Calculations on Al3NiRh4 (P4/mmm, #123) with r2SCAN meta-GGA yield a local magnetic moment on Ni of 1.13 μ_B and a local magnetic moment on Rh of 0.21 μ_B.
Calculations on BeCs2S4V (Fddd, #70) with r2SCAN+rVV10 yield a local magnetic moment on V of 0.94 μ_B.
With r2SCAN meta-GGA, we obtain for Ba6NiPd (P-31c, #163) a local magnetic moment on Ni of 0.22 μ_B.
Calculations on MgO4Pu (P2_1/c, #14) with r2SCAN meta-GGA yield a local magnetic moment on Pu of 1.91 μ_B.
Calculations on CrMnO4V (Imma, #74) with r2SCAN+U yield a local magnetic moment on Cr of 2.44 μ_B and a local magnetic moment on V of -1.53 μ_B.
Calculations on CuNpSe4Sr (P2_1/m, #11) with r2SCAN meta-GGA yield a local magnetic moment on Cu of -0.07 μ_B and a local magnetic moment on Np of 3.50 μ_B.
With r2SCAN meta-GGA, we obtain for CoKS3Ta (P2_1/m, #11) a local magnetic moment on Co of 1.47 μ_B and a local magnetic moment on Ta of -0.19 μ_B.
With r2SCAN meta-GGA, we obtain for ε-CFe2 (P-31m, #162) a local magnetic moment on Fe of 1.99 μ_B.
With r2SCAN meta-GGA, we obtain for InY3 (Pm-3m, #221) a local magnetic moment on Y of 0.41 μ_B and a local magnetic moment on In of -0.09 μ_B.
Calculations on BaF6Os (R-3, #148) with r2SCAN meta-GGA yield a local magnetic moment on Os of 1.03 μ_B and a local magnetic moment on F of 0.06 μ_B.
With r2SCAN+U+rVV10, we obtain for Cl6CoCrTl (C2, #5) a local magnetic moment on Co of 2.66 μ_B and a local magnetic moment on Cr of -2.74 μ_B.
With r2SCAN+U, we obtain for Br6NpSr (R-3, #148) a local magnetic moment on Np of 2.99 μ_B.